First-principles data

optB88-vdW//rev-vdW-DF2 run on CH2N* dissociation to HCN* + H* at the (110) surface of molybdenum (remark: not checked against measurements) finished: reaction energy for separately adsorbed reactants and products = -0.62 eV
r2SCAN+rVV10//rev-vdW-DF2 run on CH3NC(CH3)NCH2* dissociation to CH3NC(CH3)NCH* + H* at the (0001) surface of ruthenium (remark: not checked against measurements) finished: reaction energy for separately adsorbed reactants and products = -0.23 eV
rev-vdW-DF2//r2SCAN+rVV10 run on bare Cu(111), reaction SiH2I2 → SiHI2* + H* at a full inhibitor layer of butanethiol (bound by BuSH → C4H9S* + ½ H2; 6.1 per nm²), 1.48 nm² cell (remark: not checked against measurements; other bonds change too; the inhibitors move aside, over an unknown barrier) finished: reaction energy to the adsorbed products, relative to the separated reactants = 1.84 eV
r2SCAN+rVV10 run on bare W(110) surface, reaction Mo(NMe2)4 → Mo(NMe2)3* + NMe2* (Mo(NMe2)4 = tetrakis(dimethylamido)molybdenum) at a full inhibitor layer of butanethiol (bound by BuSH → C4H9* + S* + ½ H2; 2.7 per nm²), less one molecule per cell,, 1.48 nm² cell (remark: not checked against measurements; the inhibitors move aside, over an unknown barrier) finished: reaction energy to the adsorbed products, relative to the separated reactants = -2.18 eV
ωB97M-V//r2SCAN+rVV10 run on a-SiO2 surface, OH coverage 4.1 nm⁻², reaction O-H* + O-SiPh(OMe)2* → (O)2SiPh(OMe)* + MeOH (later ligand exchange; following O-H* + SiPh(OMe)3 → O-SiPh(OMe)2* + MeOH; the grafted Si is bonded to one O of the surface), 1.45 nm² cell (remark: not checked against measurements; may be largely strain; one patch of a glass that a learned potential made) finished: ΔE to the non-interacting products (reaction energy) = 1.46 eV, reaction energy to the adsorbed products, before desorption = 1.00 eV, energy cost of desorbing the gaseous product from the surface = 0.46 eV
r2SCAN+rVV10//rev-vdW-DF2 run on the reaction CH3C(O)O* + O* → CH2C(O)O* + OH* on Rh(111) (remark: not checked against measurements; the slab's lower magnetic state isn't used) finished: reaction energy for separately adsorbed reactants and products = 0.52 eV
optB88-vdW//rev-vdW-DF2 run on AlHBr(a) → AlH(a) + Br(a) on the Al-terminated (110) face of Al3Ti (remark: this method puts whole depositions too far uphill) finished: reaction energy for separately adsorbed reactants and products = 0.24 eV
rev-vdW-DF2 run on CCHCHCHCHC* → CCHCHCCHC* + H* on the Si-terminated C54-TiSi2(111) surface (remark: not checked against measurements; the surface itself rearranges) finished: reaction energy for separately adsorbed reactants and products = -0.14 eV
HSE06-D3(BJ)//r2SCAN+rVV10 run on clean Si(001)-2×1, reaction BCl3(g) → BCl2* + Cl* (dissociative adsorption; the two halves go to neighbouring atoms of two dimers in one row) at whichever two nearby dimer atoms give the lowest path (bare Si and bare Si), 2.36 nm² cell (remark: not checked against measurements; a state with two lone dangling bonds may have a lower, spin-polarized form) finished: energy change on going from the separated reactants to the product = -2.28 eV
RPBE//rev-vdW-DF2 run on SiFI3(ads) → SiFI2(ads) + I(ads) on Si-terminated tetragonal MoSi2(112) (remark: not checked against measurements; an adsorbate has partly split) finished: reaction energy for separately adsorbed reactants and products = -0.53 eV
rev-vdW-DF2 run on reaction Al(CH3CH(CH2)CH3)(Me-amd)* → Al(Me-amd)* + CH3CH(CH2)CH3* on Al-terminated RuAl(100), Me-amd: N,N'-dimethylacetamidinate (remark: this method puts whole depositions too far uphill) finished: reaction energy for separately adsorbed reactants and products = 0.35 eV
RPBE//rev-vdW-DF2 run on the reaction CH3CH2C(O)CHCCHCH* → CH3CH2C(O)CHCCHC* + H* on Ir(211) (remark: not checked against measurements) finished: reaction energy for separately adsorbed reactants and products = -0.29 eV
HSE06-D3(BJ)//r2SCAN+rVV10 run on amorphous HfO2 with 6.7 OH per nm², reaction O-H* + Hf(MeCp)2Me(OMe) → O-Hf(MeCp)2Me* + MeOH (Hf(MeCp)2Me(OMe) = methoxo(methyl)bis(methylcyclopentadienyl)hafnium) at a full inhibitor layer of trimethoxy(propyl)silane (bound by Si(nPr)(OMe)3 + H* → SiC5H13O2* + CH4O; 2.5 per nm²), less one molecule per cell,, 1.19 nm² cell (remark: not checked against measurements; one patch of a glass that a learned potential made; the separated products may be too high) finished: reaction energy including product desorption, relative to the separated reactants = 0.93 eV
rev-vdW-DF2//r2SCAN+rVV10 run on model native oxide of W: a-WO3, 4.1 OH nm⁻², reaction MoCl5 → MoCl4* + Cl* at a full inhibitor layer of butylphosphonic acid (bound by BuPO3H2 + OH* → PC4H10O3* + H2O; 1.4 per nm²), less one molecule per cell,, 1.46 nm² cell (remark: not checked against measurements; one patch of a glass that a learned potential made) finished: reaction energy to the adsorbed products, relative to the separated reactants = -0.81 eV
PBE0-D3(BJ) on r2SCAN+rVV10 geometries run on vitreous SrTiO3, reaction Ti-O + H2O → Ti-OH + H-O of one molecule with one Ti-O bond, lowest found in a search over such bonds (remark: the same calculation in r2SCAN+rVV10 missed its lab check on reaction energies; a learned potential made the glass; the search is unsure in glasses with a metal; the attacked bond doesn't fully break) finished: reaction energy ΔE referenced to the isolated molecule and the bare glass, negative if favorable = -1.38 eV
rev-vdW-DF2 run on the reaction CHNH* → CNH* + H* on Al-terminated γ-TiAl(110) (remark: not checked against measurements) finished: reaction energy for separately adsorbed reactants and products = -0.34 eV
r2SCAN+rVV10 run on hydroxylated β-Ga2O3(010), with 5.8 terminal OH and 5.8 bridging OH per nm², etch step *Ga + *OH + HCl(g) → *Ga-Cl + H2O(g) (HCl turning OH into H2O), 1.37 nm² cell (remark: not checked against measurements) finished: energy of reaction for infinitely separated reactants and products = -0.49 eV, ΔE_rxn (separated reactants → separated products, best site found) = -0.61 eV, ΔE_rxn from isolated reactants to adsorbed products (before desorption) = -1.39 eV, energy required to desorb the volatile reaction product = 0.90 eV
optB88-vdW//rev-vdW-DF2 run on C6* ring-to-chain transformation on the Si-terminated (10-12) surface of NbSi2, chain-C6: a chain of bare carbon atoms, ring-C6: a ring of bare carbon atoms (remark: not checked against measurements; the surface itself rearranges) finished: reaction energy for separately adsorbed reactants and products = -0.99 eV
r2SCAN+rVV10//rev-vdW-DF2 run on reaction CH* → C* + H* on Al/Sc-terminated Al3Sc(111) precovered with 14.6 N per nm², 1.16 nm² cell (remark: not checked against measurements; the surface itself rearranges; the layer rearranges into a lower form than its reference; the layer rearranges into a higher form than its reference, and a lower one may exist; the layer has a lower arrangement that the search missed; may include a further rebuilding of the surface) finished: reaction energy for separately adsorbed reactants and products = -0.97 eV
r2SCAN+rVV10 run on non-crystalline SiCN hydrogenated to 39 at.% H (cell formula Si36N22C28H54), reaction Si-N + H2 → Si-H + H-N of one molecule with one Si-N bond, at one 1.79 Å bond picked for a low transition state, with the attacked Si bonded to 1 N and 3 C, and the leaving N to 3 Si at angles of 106° and 115° to the bond (remark: this method missed its lab check on reaction energies; the glass is a bond-switching model) finished: reaction energy ΔE referenced to the isolated molecule and the bare glass, negative if favorable = 0.17 eV
rev-vdW-DF2 on r2SCAN+rVV10 geometries run on porous organosilicate glass (SiCOH) with two methyl groups to three Si (modelled as Si27C18O45H54), reaction Si-O + HBr → Si-Br + H-O of one molecule with one Si-O bond, at one 1.62 Å bond picked as typical, with the attacked Si bonded to 4 O, and the leaving O to 2 Si at an angle of 141° to the bond (remark: the same calculation in r2SCAN+rVV10 missed its lab check on reaction energies; the glass is a bond-switching model) finished: reaction energy ΔE referenced to the isolated molecule and the bare glass, negative if favorable = 0.14 eV
optB88-vdW//rev-vdW-DF2 run on Al(acac)Cl2* → AlCl2* + acac* on the Al/Ni-terminated NiAl(110) surface, acac: acetylacetonate (remark: this method puts whole depositions too far uphill) finished: reaction energy for separately adsorbed reactants and products = 0.55 eV
r2SCAN+rVV10//rev-vdW-DF2 run on NH3* + I* → NH2* + HI* on CoAl(110) (Al/Co termination) (remark: not checked against measurements; the slab's lower magnetic state isn't used) finished: reaction energy for separately adsorbed reactants and products = 2.02 eV
RPBE//rev-vdW-DF2 run on ligand-loss step Al(CH3CH(CH2)CH3)Cl_ads → AlCl_ads + CH3CH(CH2)CH3_ads on the Al/Rh-terminated RhAl(110) slab (remark: this method puts whole depositions too far uphill) finished: reaction energy for separately adsorbed reactants and products = 0.11 eV